Calculated properties

Calculations on the reaction Ru(PhEt)(Et-chd) → Ru(PhEt)* + Et-chd (with further changes of bonds; Ru(PhEt)(Et-chd) = (1-ethyl-1,4-cyclohexadiene)(ethylbenzene)ruthenium) on amorphous SiO2 with 4.1 OH/nm² (1.45 nm² supercell) with ωB97M-V//r2SCAN+rVV10 (remark: r2SCAN+rVV10 missed its lab check on barriers; a higher saddle may lie on the way; a lower path may exist; one patch of a glass that a learned potential made; other bonds change too; the adsorbed and transition states count from slightly different forms of the surface; the products lie above the transition state; the slab has a lower form) yield an activation barrier (from the adsorbed state) of 1.77 eV.